Simulation summary

formula  symmetry  method  result
cesium calcium plutonium oxide Cs3Ca2PuO6  C2/m, no. 12  r²SCAN+U  absolute local spin moment on Pu including SOC 2.65 μ_B
Ti2Ni3Te3O16  Cm, no. 8  r²SCAN+U  absolute local spin moment on Ni including SOC 1.68 μ_B
thallium lanthanum neptunium telluride Tl3La2NpTe6  C2/m, no. 12  r²SCAN+rVV10  absolute local spin moment on Np including SOC 3.71 μ_B
cesium plutonium bromide CsPuBr5  P-1, no. 2  r²SCAN+rVV10  absolute local spin moment on Pu including SOC 3.81 μ_B; net spin moment with SOC 3.86 μB per formula unit
CsK2UF6  R3  r²SCAN+U  absolute local spin moment on U including SOC 2.35 μ_B; net spin moment with SOC 2.90 μB per formula unit
MnAu14Ga intermetallic  Amm2, no. 38  r²SCAN  absolute local spin moment on Mn including SOC 4.26 μ_B
yttrium iron platinum germanide Y2FePt4Ge3  P-4m2, no. 115  r²SCAN  absolute local spin moment on Fe including SOC 3.11 μ_B
MnPt12Cu3  P4/mmm  r²SCAN  absolute local spin moment on Mn including SOC 4.03 μ_B; net spin moment with SOC 4.51 μB per formula unit
PuPt2In7 intermetallic  I4/mmm, no. 139  r²SCAN  absolute local spin moment on Pu including SOC 5.06 μ_B
Rh2TaSn  I4/mmm  r²SCAN  absolute local spin moment on Rh including SOC 0.15 μ_B; net spin moment with SOC 0.43 μB per formula unit
sodium iron uranium nitride Na4FeU3N8  C2/m, no. 12  r²SCAN  absolute local spin moment on Fe including SOC 3.30 μ_B
gold tin fluoride AuSnF6  P-1, no. 2  r²SCAN+rVV10  absolute local spin moment on Au including SOC 0.58 μ_B
FePd6Pt5 intermetallic  Immm, no. 71  r²SCAN  absolute local spin moment on Fe including SOC 3.58 μ_B; absolute local spin moment on Pd including SOC 0.26 μ_B; net spin moment with SOC 6.05 μB per formula unit
K2U2HfS6  C2/m  r²SCAN+rVV10  absolute local spin moment on U including SOC 2.30 μ_B; net spin moment with SOC 5.77 μB per formula unit
rubidium potassium osmium chloride RbKOsCl6  P312, no. 149  r²SCAN+rVV10  absolute local spin moment on Os including SOC 1.10 μ_B
Mn2CoPt9 intermetallic  P4/mmm, no. 123  r²SCAN  absolute local spin moment on Mn including SOC 4.06 μ_B; absolute local spin moment on Co including SOC 2.35 μ_B; absolute local spin moment on Pt including SOC 0.23 μ_B; net spin moment with SOC 12.29 μB per formula unit
MnMg2SbO6  P1, no. 1  r²SCAN+U  absolute local spin moment on Mn including SOC 3.35 μ_B
actinium uranium sulfide Ac3US7  Cmcm, no. 63  r²SCAN+rVV10  absolute local spin moment on U including SOC 1.08 μ_B
Hg3MnBr8  R-3m  r²SCAN+U+rVV10  absolute local spin moment on Mn including SOC 4.58 μ_B
LaCoIrSn2 intermetallic  P4/nmm, no. 129  r²SCAN  absolute local spin moment on Co including SOC 1.26 μ_B
CsBeCrTe3  Cmcm  r²SCAN+rVV10  absolute local spin moment on Cr including SOC 3.28 μ_B; net spin moment with SOC 3.07 μB per formula unit
VTl2Br4F2  I4/mmm, no. 139  r²SCAN+U+rVV10  absolute local spin moment on V including SOC 0.74 μ_B
rubidium lithium osmium chloride RbLi2OsCl8  P-1, no. 2  r²SCAN+rVV10  absolute local spin moment on Os including SOC 1.50 μ_B
LiMnIrO6  C2  r²SCAN  absolute local spin moment on Mn including SOC 2.32 μ_B; absolute local spin moment on Ir including SOC 0.57 μ_B
rubidium platinum oxide Rb3PtO2  Pnnm, no. 58  r²SCAN+rVV10  absolute local spin moment on Pt including SOC 0.32 μ_B; absolute local spin moment on O including SOC 0.17 μ_B
CrSb2F12  P-1, no. 2  r²SCAN+U+rVV10  absolute local spin moment on Cr including SOC 3.16 μ_B; net spin moment with SOC 4.00 μB per formula unit
GdCeO2I2  P4mm, no. 99  r²SCAN+rVV10  absolute local spin moment on Ce including SOC 0.92 μ_B; absolute local spin moment on Gd including SOC 6.83 μ_B
chromium thorium sulfide CrThS3  Pnma, no. 62  r²SCAN  absolute local spin moment on Cr including SOC 3.26 μ_B
VPdAu intermetallic  I4mm, no. 107  r²SCAN  absolute local spin moment on V including SOC 1.79 μ_B
2H-niobium ditelluride  P63/mmc, no. 194  r²SCAN+rVV10  absolute local spin moment on Nb including SOC 0.52 μ_B
NiSbSe4  P2/m  r²SCAN+rVV10  absolute local spin moment on Ni including SOC 0.59 μ_B
CoNi8Ir2  C2/m  r²SCAN  absolute local spin moment on Co including SOC 2.09 μ_B; absolute local spin moment on Ni including SOC 0.79 μ_B; absolute local spin moment on Ir including SOC 0.53 μ_B; net spin moment with SOC 8.89 μB per formula unit